{"formula": "V3Rh5", "sg": "Amm2", "case": "neutral vacant rhodium site (Va_Rh) (site 3 of 3), supercell of 32 atoms", "xc": "HSE06", "DOS near EF (about ±0.4 eV) [states/eV per atom]": 0.711}
{"formula": "Y5Ge3", "sg": "P63/mcm", "xc": "r²SCAN", "lattice constant a [Å]": 8.496, "c-axis length [Å]": 6.443, "measured": "a = 8.47, c = 6.35 Å (hexagonal)"}
{"formula": "BaNiAuP", "sg": "P4/nmm", "xc": "PET-OMat-S (machine-learned potential)", "softest optical mode frequency at q = 0 (negative if unstable) [cm-1]": 30.31}
{"formula": "ordered Mg0.4Hg0.6Te0.8Se0.2", "sg": "I-4m2", "xc": "PBEsol", "volume [Å³/atom]": 32.5}
{"formula": "ordered Cd0.2Hg0.8Se0.1S0.3Te0.6", "sg": "Pm", "xc": "PBEsol", "theoretical bandgap [eV]": 0.00}
{"formula": "CoZnSnO4", "sg": "Imma", "case": "neutral Co vacancy, 28-atom cell", "xc": "PBE0", "remark": "doubtful", "theoretical largest eigenvalue gap in the neighborhood of the Fermi level [eV]": 2.255}
{"formula": "AgSO4(100) surface", "sg": "I-4", "case": "thickness t = 8.8 Å", "xc": "HSEsol", "remark": "doubtful: it includes the strain energy of another functional's geometry", "surface energy per unit area [J/m2]": 0.14}
{"formula": "Ni4Zn(100) surface", "sg": "I4/m", "case": "thickness t = 8.3 Å", "xc": "HSE06", "theoretical bandgap [eV]": 0.00}